First-principles data

compound; space group; functional; result
NaSr3FeO6; No. 167; r2SCAN+U; "n-type DOS effective mass 11 m_0; NC (300 K) 9.2e+20 cm⁻³; energy offset of the next same-spin conduction band 0.00 eV; hole mass 3.6 m_0; hole DOS effective mass 7.2 m_0; Nv at 300 K 4.8e+20 cm⁻³"
BaCoTeO5; No. 15; r2SCAN+U; "n-type DOS effective mass 0.49 m_0; NC (300 K) 8.6e+18 cm⁻³; energy offset of the next same-spin conduction band 1.09 eV; hole mass 13 m_0; hole DOS effective mass 11 m_0; Nv at 300 K 8.8e+20 cm⁻³"
Cs3TeO4Cl; No. 215; r2SCAN+rVV10; "n-type DOS effective mass 0.68 m_0; NC (300 K) 1.4e+19 cm⁻³; ΔE to next CB 2.53 eV; hole mass 9.3 m_0; hole DOS effective mass 17 m_0; Nv at 300 K 1.8e+21 cm⁻³"
CeU2O7; No. 12; r2SCAN+U; "n-type DOS effective mass 16 m_0; NC (300 K) 1.5e+21 cm⁻³; energy offset of the next same-spin conduction band 0.00 eV; hole mass 5.3 m_0; hole DOS effective mass 6.8 m_0; Nv at 300 K 4.5e+20 cm⁻³"
K3TlIn2Br6; C2/m; r2SCAN+rVV10; "n-type DOS effective mass 0.45 m_0; NC (300 K) 7.5e+18 cm⁻³; ΔE to next CB 0.32 eV; hole mass 4.9 m_0; hole DOS effective mass 6.5 m_0; Nv at 300 K 4.2e+20 cm⁻³"
Fr2TlRhF6; No. 225; r2SCAN; "n-type DOS effective mass 11 m_0; NC (300 K) 9.2e+20 cm⁻³; ΔE to next CB 0.00 eV; valence-band separation Ev1 − Ev2 0.00 eV"
Lu2ZnO4; No. 12; r2SCAN; "n-type DOS effective mass 0.51 m_0; NC (300 K) 9.1e+18 cm⁻³; ΔE to next CB 1.88 eV; hole mass 2.2 m_0; hole DOS effective mass 2.3 m_0; Nv at 300 K 8.7e+19 cm⁻³"
AgTi2(AsO4)3; No. 167; r2SCAN; "n-type DOS effective mass 8.2 m_0; NC (300 K) 5.9e+20 cm⁻³; ΔE to next CB 0.06 eV; hole mass 5.8 m_0; hole DOS effective mass 9.3 m_0; Nv at 300 K 7.1e+20 cm⁻³"
CaAl4S7; No. 31; r2SCAN; "n-type DOS effective mass 0.91 m_0; NC (300 K) 2.2e+19 cm⁻³; ΔE to next CB 0.05 eV; hole mass 2.9 m_0; hole DOS effective mass 4.6 m_0; Nv at 300 K 2.4e+20 cm⁻³"
RaLuSi4N7; No. 186; r2SCAN; "n-type DOS effective mass 0.46 m_0; NC (300 K) 7.7e+18 cm⁻³; ΔE to next CB 0.19 eV; hole mass 2.3 m_0; hole DOS effective mass 6.3 m_0; Nv at 300 K 3.9e+20 cm⁻³"
Al4VO7; No. 63; r2SCAN+U; "n-type DOS effective mass 0.47 m_0; NC (300 K) 8.1e+18 cm⁻³; energy offset of the next same-spin conduction band 1.17 eV; hole mass 10 m_0; hole DOS effective mass 15 m_0; Nv at 300 K 1.5e+21 cm⁻³"
CsLiBaF4; Cmcm; r2SCAN; "n-type DOS effective mass 0.66 m_0; NC (300 K) 1.4e+19 cm⁻³; ΔE to next CB 0.57 eV; hole mass 2.3 m_0; hole DOS effective mass 8.0 m_0; Nv at 300 K 5.7e+20 cm⁻³"
C19H12ClF3O3; P-1; r2SCAN+rVV10; "n-type DOS effective mass 11 m_0; NC (300 K) 9.6e+20 cm⁻³; ΔE to next CB 0.01 eV; hole mass 5.7 m_0; hole DOS effective mass 5.7 m_0; Nv at 300 K 3.4e+20 cm⁻³"
rock-salt barium oxide; -; r2SCAN+rVV10; "n-type DOS effective mass 1.2 m_0; NC (300 K) 3.2e+19 cm⁻³; ΔE to next CB 4.25 eV; hole mass 1.0 m_0; hole DOS effective mass 3.7 m_0; Nv at 300 K 1.8e+20 cm⁻³"
Cs2AgAlSb2; Ibam; r2SCAN+rVV10; "n-type DOS effective mass 0.51 m_0; NC (300 K) 9.2e+18 cm⁻³; ΔE to next CB 0.97 eV; hole mass 0.50 m_0; hole DOS effective mass 0.71 m_0; Nv at 300 K 1.5e+19 cm⁻³"
HfV2O7 (hafnium pyrovanadate); No. 205; r2SCAN; "n-type DOS effective mass 2.1 m_0; NC (300 K) 7.7e+19 cm⁻³; ΔE to next CB 0.00 eV; hole mass 6.6 m_0; hole DOS effective mass 14 m_0; Nv at 300 K 1.3e+21 cm⁻³"
Na3La2NdTe6; C2/m; r2SCAN+rVV10; "n-type DOS effective mass 1.2 m_0; NC (300 K) 3.3e+19 cm⁻³; ΔE to next CB 0.23 eV; hole mass 0.94 m_0; hole DOS effective mass 2.7 m_0; Nv at 300 K 1.1e+20 cm⁻³"
Fr2Rh3S4; No. 69; r2SCAN+rVV10; "n-type DOS effective mass 7.4 m_0; NC (300 K) 5e+20 cm⁻³; energy offset of the next same-spin conduction band 0.16 eV; energy separation to the opposite-spin conduction band minimum 1.16 eV; hole mass 2.4 m_0; hole DOS effective mass 2.2 m_0"
C14H20O3S; No. 5; r2SCAN+rVV10; "n-type DOS effective mass 6.8 m_0; NC (300 K) 4.4e+20 cm⁻³; ΔE to next CB 0.07 eV; hole mass 16 m_0; hole DOS effective mass 13 m_0; Nv at 300 K 1.1e+21 cm⁻³"
Li3Ho3ZrS8; No. 166; r2SCAN; "n-type DOS effective mass 0.66 m_0; NC (300 K) 1.4e+19 cm⁻³; ΔE to next CB 0.09 eV; hole mass 1.0 m_0; hole DOS effective mass 3.2 m_0; Nv at 300 K 1.4e+20 cm⁻³"
CeYH2I4; No. 187; r2SCAN+rVV10; "n-type DOS effective mass 19 m_0; NC (300 K) 2.1e+21 cm⁻³; energy offset of the next same-spin conduction band 0.00 eV; energy separation to the opposite-spin conduction band minimum 0.67 eV; hole mass 35 m_0; hole DOS effective mass 9.1 m_0"
KSmPdO3; No. 12; r2SCAN; "n-type DOS effective mass 3.2 m_0; NC (300 K) 1.4e+20 cm⁻³; ΔE to next CB 0.11 eV; hole mass 2.6 m_0; hole DOS effective mass 12 m_0; Nv at 300 K 1e+21 cm⁻³"
RbAgAuBr6; No. 1; r2SCAN+rVV10; "n-type DOS effective mass 3.3 m_0; NC (300 K) 1.5e+20 cm⁻³; energy offset of the next same-spin conduction band 0.61 eV; energy separation to the opposite-spin conduction band minimum 0.65 eV; hole mass 4.1 m_0; hole DOS effective mass 4.0 m_0"
Cs2Zn2CrTe4; No. 12; r2SCAN+rVV10; "n-type DOS effective mass 4.2 m_0; NC (300 K) 2.2e+20 cm⁻³; energy offset of the next same-spin conduction band 0.59 eV; hole mass 6.6 m_0; hole DOS effective mass 7.8 m_0; Nv at 300 K 5.5e+20 cm⁻³"